DFT results

tetragonal Cu5SnAs in P4/mmm by TM => D(E) averaged from about 0.4 eV below to about 0.4 eV above E_F 0.276 states/eV per atom
orthorhombic La2Pt4CuSi3 in C222 by HISS => D(E) averaged from about 0.4 eV below to about 0.4 eV above E_F 0.358 states/eV per atom
tetragonal Sr2Au4Al3Ge in P-4m2, neutral point defect Va(Al) (4-fold site), supercell of 40 atoms by HSE12s => D(E) averaged from about 0.4 eV below to about 0.4 eV above E_F 0.352 states/eV per atom
Cu2Sb-type manganese aluminum germanide, point defect Sn(Ge), 12.5% Sn doping by HISS => D(E) averaged from about 0.4 eV below to about 0.4 eV above E_F 0.265 states/eV per atom, DOS spin polarization near E_F -10.41 %, total magnetic moment per cell 30.35 μB, maximum spin magnetic moment on a single atom 4.087 μB
Ca3Ag2Al9 in C2/m, neutral N interstitial, 28-atom cell by HISS => D(E) averaged from about 0.4 eV below to about 0.4 eV above E_F 0.201 states/eV per atom
tetragonal Ca2Zn4InGa3 in P-4m2, neutral point defect Va(Zn) (site 3 of 3), supercell of 30 atoms by HSE => D(E) averaged from about 0.4 eV below to about 0.4 eV above E_F 0.317 states/eV per atom
monoclinic HfNb11 in C2/m, neutral point defect Va(Nb) (site 3 of 5), supercell of 36 atoms by r2SCAN+SOC => D(E) averaged from about 0.4 eV below to about 0.4 eV above E_F 1.293 states/eV per atom
D022 niobium trialuminide, neutral point defect Al(Nb), supercell of 36 atoms by optB86b-vdW => D(E) averaged from about 0.4 eV below to about 0.4 eV above E_F 0.264 states/eV per atom
gold, point defect As(Au), 1 in every 27 substituted by HSE => D(E) averaged from about 0.4 eV below to about 0.4 eV above E_F 0.220 states/eV per atom
Y3IrPtAgIn3 in P3, neutral In interstitial, 27-atom cell by BEEF-vdW => D(E) averaged from about 0.4 eV below to about 0.4 eV above E_F 0.507 states/eV per atom
cubic CaPtGe in P213 by BEEF-vdW => D(E) averaged from about 0.4 eV below to about 0.4 eV above E_F 0.339 states/eV per atom
TaNbMo2S7Se in Cm by OFR2 => D(E) averaged from about 0.4 eV below to about 0.4 eV above E_F 0.491 states/eV per atom
cubic Fe3Ni20B6 in Fm-3m, neutral point defect O(i), supercell of 29 atoms by WC => D(E) averaged from about 0.4 eV below to about 0.4 eV above E_F 0.841 states/eV per atom, DOS spin polarization near E_F -12.96 %, total magnetic moment per cell 11.09 μB, maximum spin magnetic moment on a single atom 2.826 μB
tetragonal Zr4PtGa in I422, point defect Hf(Zr), 1 in every 16 substituted by rev-vdW-DF2 => D(E) averaged from about 0.4 eV below to about 0.4 eV above E_F 1.079 states/eV per atom
TiMo3Se2Te6 in P3m1, S substituting for Te (site 1 of 6), 1 in 18 by r2SCAN+rVV10 => D(E) averaged from about 0.4 eV below to about 0.4 eV above E_F 0.237 states/eV per atom
tetragonal Ca5AuZn4 in P4/mmm by HLE17 => D(E) averaged from about 0.4 eV below to about 0.4 eV above E_F 0.731 states/eV per atom
rhombohedral Ca3La5Se8 in R-3m by r²SCAN => D(E) averaged from about 0.4 eV below to about 0.4 eV above E_F 0.463 states/eV per atom
Ti10Ga3As3 in P-62m, neutral Ti interstitial, 48-atom cell by HSE => D(E) averaged from about 0.4 eV below to about 0.4 eV above E_F 0.468 states/eV per atom
hexagonal BaAu3Ga2 in P6/mmm, point defect Hg(Au), 1 in every 18 substituted by TM => D(E) averaged from about 0.4 eV below to about 0.4 eV above E_F 0.441 states/eV per atom
Ti10CuSb5 in C2, neutral Cu-on-Ti antisite (6-fold site), 32-atom cell by r2SCAN+SOC => D(E) averaged from about 0.4 eV below to about 0.4 eV above E_F 0.857 states/eV per atom
triclinic Cu2GeSTeSe in P1 by r²SCAN => D(E) averaged from about 0.4 eV below to about 0.4 eV above E_F 0.270 states/eV per atom, enthalpy of mixing ΔH_mix from the Imm2 end members Cu2GeSSe2 and Cu2GeSTe2 9.631 meV atom⁻¹
orthorhombic Ni3CN in Cmcm by AM05 => D(E) averaged from about 0.4 eV below to about 0.4 eV above E_F 0.579 states/eV per atom
tetragonal NiCr2S4 in I41/amd by r²SCAN (remark: doubtful) => D(E) averaged from about 0.4 eV below to about 0.4 eV above E_F 0.442 states/eV per atom, DOS spin polarization near E_F 86.89 %, maximum spin magnetic moment on a single atom 2.801 μB; vs experiment: NiCr2S4 (monoclinic, C2/m): ordered moment 2 μB (for Cr, neutron diffraction)
cubic TaNbW2 in F-43m by r2SCAN-L => D(E) averaged from about 0.4 eV below to about 0.4 eV above E_F 0.767 states/eV per atom
monoclinic HfZrNb2N4 in C2/m, point defect F(N) (next to 2 Hf, 3 Nb and 1 Zr), 12.5% F doping by r²SCAN => D(E) averaged from about 0.4 eV below to about 0.4 eV above E_F 0.307 states/eV per atom
rhombohedral W7Mo in R-3m, neutral point defect Va(W) (site 2 of 3), supercell of 32 atoms by N12 (remark: doubtful) => D(E) averaged from about 0.4 eV below to about 0.4 eV above E_F 0.480 states/eV per atom
D022 tantalum trialuminide in I4/mmm by WC => D(E) averaged from about 0.4 eV below to about 0.4 eV above E_F 0.185 states/eV per atom
hexagonal Mg3Y3CuZnAl in P-6, point defect La(Y), 1 in every 9 substituted by HSE => D(E) averaged from about 0.4 eV below to about 0.4 eV above E_F 0.596 states/eV per atom
tetragonal Ta2Pt9Al in P4/mmm, point defect Nb(Ta), 1 in every 4 substituted by r2SCAN+D3(BJ) => D(E) averaged from about 0.4 eV below to about 0.4 eV above E_F 0.596 states/eV per atom
cubic VWCr2 in Fm-3m by DFT-LDA => D(E) averaged from about 0.4 eV below to about 0.4 eV above E_F 0.615 states/eV per atom
cubic Cu3AsS4 in P-43m, point defect Cd(As), 1 in every 4 substituted by vdW-DF-C09 => D(E) averaged from about 0.4 eV below to about 0.4 eV above E_F 0.458 states/eV per atom
tetragonal Ti3NbMoAl3 in P4mm, point defect Ge(Al) (next to 4 Al, 4 Nb and 4 Ti), 1 in every 12 substituted by GGA-PBEsol => D(E) averaged from about 0.4 eV below to about 0.4 eV above E_F 0.914 states/eV per atom